## Ag2Cs3I (P4/mmm, no. 123)
MACE-MPA-0+D3(BJ) (machine-learned potential) results
formation energy from the elements: -0.5 eV/atom

## Al3InSb4 (Fmmm, no. 69)
r²SCAN-L results
density of states within about 0.2 eV of the Fermi energy: 0.598 states/eV per atom

## RuCo2Ti3Si3 (Amm2, no. 38)
MS2 results
calculated bandgap: 0.0 eV

## caesium hexafluoromanganate(IV) (Cs2MnF6) (P-3m1, no. 164)
DFT-PBEsol results
volume per atom: 18 Å³/atom

## NiAs-type titanium(II) telluride
DFT (LDA) results
remark: without LO-TO splitting
ω_max(Γ): 256 1/cm

## Al2Ni2TaGe (I4/mmm, no. 139)
DFT-r2SCAN results
calculated bandgap: 0.0 eV

## Pt4YCa3 (I4/mmm, no. 139), +1.5% [001] uniaxial strain
DFT-r2SCAN results
average strain perpendicular to the loading direction: -0.465 %

## NiAg9Ta2 (I4/mmm, no. 139), I4/mmm site ordering, fraction of unlike pairs = 67%
DFT-HSE06 results
net magnetic moment μ: 0.3 μ_B/atom

## GaMn4C2As (P-6m2, no. 187), at 4.5 gigapascals
DFT-PBEsol results
density of states within about 0.2 eV of the Fermi energy: 0.565 states/eV per atom
spin polarisation in the vicinity of the Fermi level: -24.10 %
highest spin moment of any atom: 1.719 Bohr magnetons

## Hg3STe2 (Imm2, no. 44), at the lattice parameters of Cd3STe2
DFT-r2SCAN results
Hill-averaged shear modulus G_H: 13.49 GPa
Young's modulus (Voigt–Reuss–Hill average): 37.02 GPa
Poisson's ratio (Voigt–Reuss–Hill average): 0.373
longitudinal sound velocity v_l (polycrystalline): 2.923 km s⁻¹
shear sound speed (polycrystalline): 1.317 km s⁻¹
Debye characteristic temperature from elastic data: 139.8 K

## CuNiCr2 (P4/mmm, no. 123)
DFT-r2SCAN results
volume per atom: 12 Å³/atom

## In2Ga4PSb5 (Cm)
PET-OMat-S (machine-learned potential) results
formation energy from the elements: -0.1 eV/atom

## Sn2SSe3 (C2/m, no. 12), C2/m site ordering, fraction of unlike pairs = 39%
SevenNet-l3i5+D3(BJ) (machine-learned potential) results
formation energy from the elements: -0.3 eV/atom

## Ga5N2P2As (Imm2, no. 44), +2% [010] uniaxial strain
DFT-r2SCAN results
volume per atom: 17 Å³/atom

## FrLiHgS2 (I-4m2)
HSE06+BSE results
median optical transition energy: 5.695 eV

## Pd8Sn2Bi (C2/m)
HISS results
calculated bandgap: 0.0 eV

## cesium tetrafluoromanganate(II) (Cs2MnF4) (Fmmm, no. 69)
DFT-PBEsol results
crystallographic density D_x: 4.855 g/cm³
⟨d_NN⟩: 2.378 angstrom
lattice constant a: 6.118 angstrom
b-axis length: 6.121 angstrom
lattice parameter c: 14.49 angstrom
average Cs-site bond length (9 nearest neighbors): 3.047 angstrom

## BaZrV2O8 (P-3m1)
PET-OMat-S (machine-learned potential) results
remark: without LO-TO splitting
ω_max(Γ): 944 1/cm

## Cr2AlInSe6 (Cm), no spin
r²SCAN+rVV10 results
volume per atom: 21 Å³/atom

## CdCu2O3 (Cmmm)
MACE-MPA-0 (machine-learned potential) results
formation energy from the elements: -0.8 eV/atom

## PbCu3 (Pmmn, no. 59)
MS-B86bl results
remark: doubtful: it includes the strain energy of another functional's geometry
formation energy from the elements: 0.2 eV/atom

## VCs2Cl5Br (I4mm, no. 107)
PET-OMat-S (machine-learned potential) results
second-order elastic constant C44: 4.10 GPa
Poisson's ratio (Voigt–Reuss–Hill average): 0.324
longitudinal sound velocity v_l (polycrystalline): 2.023 km s⁻¹
shear sound speed (polycrystalline): 1.033 km s⁻¹
Debye characteristic temperature from elastic data: 107.0 K

## Bi3Mn4 (C2/m, no. 12)
DFT-PBEsol results
volume per atom: 20 Å³/atom

## C7H6Cl4N2O2 (Cc, no. 9), at 8 gigapascals
rVV10 results
remark: doubtful
average electron effective mass: 1.41 m0